Computed values

Task: estimate the SCAN+rVV10 result for the (010) facet of NaKC2 [Pnma] (5.4-Å-thick slab).
Answer: electron affinity 0.65 eV

Q: What does r2SCAN+SOC give for the neutral point defect V_Al (site 2 of 2) in Al3GaSb4 [I-42m] (relative to the pure elements, supercell of 32 atoms) (remark: doubtful: it includes the strain energy of another functional's geometry)?
A: The formation energy is 2.59 eV.

Task: estimate the r2SCAN+D3(BJ) result for PtSe4 [P2_1/c].
Answer: mean spacing of the layers 6.622 Å

Q: What does vdW-DF3-opt2 give for the (110) surface of La4AgAl [P4/mmm] (10.9 Å film) (remark: doubtful: it includes the strain energy of another functional's geometry)?
A: The surface energy is 0.92 J/m².

Q: What does HSE06 give for a neutral La vacancy (14-fold site) in La2O [P4/mmm] (24-atom cell)?
A: The density of states within about 0.4 eV of the Fermi level is 0.747 states/eV per atom.

Task: estimate the r2SCAN+D3(BJ) result for an ultrathin sheet of Ga2In2S3Se [Cm] (thickness 1 layer).
Answer: cleavage energy 0.26 J/m²

Task: estimate the HSE06 result for the (010) facet of In2Mg5Sr [Immm] (4.3-Å-thick slab) (remark: doubtful: it includes the strain energy of another functional's geometry).
Answer: surface energy 0.65 J/m²

Task: estimate the HSE06 result for the (001) facet of In6Pt4Ba [I-42m] (10.0-Å-thick slab) (remark: doubtful).
Answer: density of states within about 0.2 eV of the Fermi level 0.599 states/eV per atom

Task: estimate the PET-OMat-S (machine-learned potential) result for the neutral point defect V_Cu in Zn3CuNb2 [P6_3/mmc] (relative to the pure elements, supercell of 36 atoms).
Answer: formation energy 1.41 eV

Q: What does PBEsol give for Mo4PrLaSi4C2 [I4/mmm]?
A: The density of states within about 0.4 eV of the Fermi level is 0.525 states/eV per atom and the energy of mixing from LaMo2Si2C and PrMo2Si2C in the P4/mmm structure is 0.036 meV/atom.

Task: estimate the mBEEF result for HfH2Se2 [C2/m] (remark: doubtful: it includes the strain energy of another functional's geometry).
Answer: formation energy -0.85 eV per atom

Q: What does PBEsol give for InAgSe2 [R3m]?
A: The density of states within about 0.2 eV of the Fermi level is 0.181 states/eV per atom and the mean Fermi velocity is 2.845 10⁵ m/s.

Q: What does LDA give for CoAsO4 [C2/m]?
A: The calculated smallest direct gap is 1.081 eV.

Q: What does MS2 give for the point defect Ir_Mg (site 1 of 2) in Mg2SiO4 [P-3m1] (1/12 substitution) (remark: doubtful: it includes the strain energy of another functional's geometry)?
A: The substitution energy is 8.63 eV.

Task: estimate the HSE06 result for CoAsTe [P2_13].
Answer: volume 17.7 Å³ per atom

Q: What does r2SCAN give for the (10-11) facet of BaSi2 [P6/mmm] (11.6-Å-thick slab) (remark: doubtful: the reference from which the result counts may be unsound)?
A: The surface energy is 0.39 J/m².